Simulation summary

formula; symmetry; case; method; calculated band gap [eV]
WTiSiC3; No. 156; -; PBEsol+DMFT; 0.0
thiourea (CH4N2S); Pnma; +2.4% uniaxial strain along [001]; r2SCAN+D3(BJ); 3.7
CrBiTe2; R-3m; at 1.5 GPa; HSE06; 0.0
HfRhPb; No. 62; +1.5% uniaxial strain along [100], other dimensions held; HSE06; 0.0